Simulation summary

A15 Nb3Ir was studied in r²SCAN, where its E_form of the lowest-energy stoichiometric antisite pair equals 1.66 eV.
half-Heusler HoPtSb was studied in r²SCAN (remark: 4f levels left out), where its calculated direct gap Eg^dir equals 0.39 eV.
Within r²SCAN, a (100)-oriented surface of orthorhombic PbGa2O5 in Cmcm, No. 63 is found to have a γ_surf of 0.9 J m-2.
Within the study of doping limits (r2SCAN, against HSE06's band edges), triclinic Ag2MoO4 in P-1, No. 2 is found to have an n-type doping limit below the CBM of 1.00 eV, a p-type doping limit relative to the valence band maximum of 0.96 eV and a doping limit (lesser of n-type and p-type) of 0.96 eV.